Calculated properties

crystal	symmetry	case	method	remark	result
Cu3Ni	R-3m, no. 166	-	DFT-r2SCAN	-	DOS within ~0.4 eV of E_F 0.654 states/eV per atom; Hill shear modulus 60.60 GPa; E_VRH 163.4 GPa; C11 287.3 GPa; C12 135.6 GPa; C13 116.9 GPa
Sn2CuAu2Ni3	Pm, no. 6	neutral Au vacancy defect (v_Au) (next to 2 Au, 6 Ni and 4 Sn), 32-atom simulation cell	DFT-HSE06	-	DOS within ~0.4 eV of E_F 0.379 states/eV per atom
In2Ru	P4/mmm, no. 123	-	MS-PBEl	-	DOS within ~0.4 eV of E_F 0.462 states/eV per atom
Al4Cu3Pt2	P2/m, no. 10	neutral Cu vacancy defect (v_Cu) (next to 5 Al, 2 Cu and 3 Pt), 36-atom simulation cell	SG4	-	DOS within ~0.4 eV of E_F 0.372 states/eV per atom
Ga5InSr3Ba2	P-6m2, no. 187	-	DFT (LDA)	-	DOS within ~0.4 eV of E_F 0.571 states/eV per atom
In2Ni3PdZr2	P-4m2, no. 115	neutral Zr-on-In antisite (Zr_In), 32-atom simulation cell	DFT-r2SCAN	-	DOS within ~0.4 eV of E_F 0.645 states/eV per atom
ordered HfTa0.5Nb0.5C2	R-3m, no. 166	-	DFT-PBEsol	doubtful: the average over energy may be far from the value at the Fermi level itself, and can even change the other way	DOS within ~0.4 eV of E_F 0.284 states/eV per atom
2H-NbSe2	-	Cu incorporated on the Nb sublattice (Cu_Nb), site fraction 1/8	rVV10	doubtful: the cells may differ in a second way, such as a distortion that only some of them made, so their differences needn't come from the stated change	DOS within ~0.4 eV of E_F 0.627 states/eV per atom